compound, symmetry, case, measured, functional, remark, result
Hf2CN4, "P-3m1, No. 164", -, -, G0W0@r2SCAN, -, electron energy at the onset of rapid impact ionization from G0W0 7.2 eV; calculated G0W0 quasiparticle gap used in the ionisation rate calculation 3.76 eV; one-shot GW lifetime of electrons 15 eV above the bottom of the conduction band 0.74 fs
SnInAu2Li4, "R3m, No. 160", -, -, "r2SCAN, for the best-conducting or the mean polarisation", -, E_pl of the lowest plasmon mode (best-conducting or average polarization) 2.69 eV
Al4O11As2, "P-1, No. 2", -, -, HSE06, -, calculated E_g 4.76 eV
BeGeN2, P-4m2, temperature: 300, -, r²SCAN, -, r2SCAN BTE lattice thermal conductivity along c at 300 K 67.34 W/m-K
Te2SO7, "Pmn21, No. 31", -, -, "r2SCAN, of the electrons alone, at long wavelengths", -, birefringence δ 0.027; optical refractive index 1.950
AlZnAuLi3As3, "C2221, No. 20", (111) facet, -, r²SCAN, -, surface energy σ 0.56 J/m2
TaAgLi2Te4, "P-42m, No. 111", -, -, Boltzmann equation in the hybrid HSE06, -, "proportion of lattice thermal conductivity due to interband phonon tunnelling at 300 K (Boltzmann transport, HSE06) 4.75 %; highest-to-lowest directional ratio of lattice thermal conductivity κ_l at 300 K obtained by solving the BTE with HSE06 4.54; min. principal κ_L (300 K, BTE, HSE06) 0.77 W/m-K; average frequency-normalised phonon broadening at 300 K at the HSE06 level 4.1 %; average lattice thermal conductivity at 300 K from the Boltzmann transport equation (HSE06) 1.67 W/m-K"
sodium cyanate, "R3m, No. 160", -, -, the Bethe-Salpeter equation for an X-ray absorption spectrum (on r2SCAN's bands), -, Bethe–Salpeter C 1s photoabsorption cross section at the lowest-energy peak 15.4 Mb
ScAuSr2O4, "Pbcn, No. 60", -, -, r²SCAN, -, shear modulus of elasticity 23 GPa; Young modulus 63 GPa
Se2S, "P21/c, No. 14", temperature: 300, -, Boltzmann equation in r2SCAN+rVV10, relaxed again to a volume 9% smaller than its try's, "mean κ_lat at T = 300 K obtained by solving the phonon Boltzmann equation with r2SCAN force constants 0.75 W/m-K; ⟨Γ/ω⟩ (phonon BTE, r2SCAN, 300 K) 4.20 %; r2SCAN BTE coherent share of κ_lat at 300 K 14.08 %"
scandium carbodiimide, "R-3c, No. 167", -, -, HSE06, -, calculated E_g 4.71 eV
CuLiSb2Te4, "R3m, No. 160", (0001) facet, -, r²SCAN, -, surface energy σ 0.18 J/m2
InSi2P, Pmn21, -, -, DD-RSH-CAM with spin-orbit coupling, -, calculated E_g 1.34 eV
lithium hexafluorostannate, "P-31m, No. 162", -, -, HSE06, -, calculated direct band gap 7.85 eV
ZrHf3B6, "Amm2, No. 38", -, -, r²SCAN, -, density 10.25 g/cc; decomposition energy (negative if stable) 14 meV atom⁻¹; energy of cohesion 7.16 eV per atom; DOS at E_F 0.23 per eV per atom
boron nitride, "Amm2, No. 38", -, BN (phase not stated): linear thermal expansion coefficient 1.2 10⁻⁶/K, r²SCAN, -, orientationally averaged coefficient of linear thermal expansion α_L at 300 K from fully quasiharmonic r²SCAN calculations 0.6 10⁻⁶/K; percentage of the positive CTE contribution offset by negative-Grüneisen modes at 300 K (r2SCAN) 47 %
TiAg2S3, "P31m, No. 157", -, -, r²SCAN, -, high-frequency dielectric constant ε_∞ (r2SCAN) 13.24
ScSe, P63/mmc, -, -, r²SCAN, -, shear modulus of elasticity 52 GPa; Young modulus 131 GPa
AlFeN2, "P-4m2, No. 115", -, -, r²SCAN, -, shear modulus of elasticity 91 GPa; Young modulus 236 GPa
WIn2N4, "I-42d, No. 122", -, -, r2SCAN+rVV10, -, volume 15.1 Å³ per atom
RaNd2BeO5, I4/mcm, -, -, r²SCAN, -, K_0 145 GPa
NaMg2B6C6, P-31m, -, -, r²SCAN, -, density 2.20 g/cc; decomposition energy (negative if stable) 93 meV atom⁻¹; energy of cohesion 5.94 eV per atom; DOS at E_F 0.20 per eV per atom
Cs2RbH3, P-3m1, -, -, r²SCAN, -, K_0 14 GPa
ZnMg3O4, "Pm-3m, No. 221", -, -, r²SCAN, -, K_0 173 GPa
Cu3NaO2, "Ibam, No. 72", "temperature: 600, bands: hse06, doping: 21", -, "Boltzmann transport at a constant relaxation time (r2SCAN's bands fitted to HSE06's, with spin-orbit coupling)", -, "thermopower at 600 K for electron doping of 10²¹ cm⁻³ within the constant scattering time approximation -79 uV/K; inertial (conductivity) effective mass at 10²¹ electrons/cm³ and 600 K 1.09 m_e; N_v*K* at 600 K for an electron density of 10²¹ cm⁻³ 1.4; maximum n-type power factor at 600 K (τ = 10 fs) 16.9 μW/(cm K²); n-type PF_max (best axis, 600 K, τ = 10 fs) 23.4 μW/(cm K²); n-type power factor anisotropy at 600 K (best-axis peak over worst-axis value at the same doping) 2.0"
cuprous selenide, "P-1, No. 2", -, -, r2SCAN+rVV10, -, net magnetization 0.00 μB/atom
MoWO4, "Cmmm, No. 65", temperature: 300, -, r2SCAN+U, without scattering by spins, "largest principal value of the r2SCAN+U BTE lattice thermal conductivity tensor at 300 K 67.92 W/m-K; directionally averaged isotopically pure lattice thermal conductivity κ_lat at 300 K from the Boltzmann transport equation with r²SCAN+U 41.81 W/m-K; lattice thermal conductivity along the a axis at 300 K from the Boltzmann transport equation with r2SCAN+U 25.39 W/m-K; lattice contribution to the thermal conductivity along b at 300 K (Peierls–Boltzmann equation, r2SCAN with a Hubbard U correction) 28.24 W/m-K; c-axis lattice thermal conductivity at 300 K from the Boltzmann transport equation with r2SCAN+U 67.92 W/m-K"
HgMg2Se3, "Cc, No. 9", -, -, r2SCAN+rVV10, -, K_0 51 GPa
Ge2TeSe, "R3m, No. 160", -, -, r2SCAN+rVV10, -, volume 25.0 Å³ per atom
Y2MnO5, C2/m, temperature: 300, -, r²SCAN, -, "four-phonon scattering fraction for heat-carrying modes at 300 K from the Boltzmann transport equation with r2SCAN 2.0 %; phonon mean free path at 50% cumulative lattice thermal conductivity at 300 K (BTE, r2SCAN) 86.9 nm"
V3Ga2Na3O12, "C2/c, No. 15", -, -, r2SCAN+U, -, ΔH_f -2.33 eV per atom
Sr3Ge2N2, "P21/m, No. 11", (10-1) facet, -, r2SCAN+rVV10, -, surface energy σ 0.91 J/m2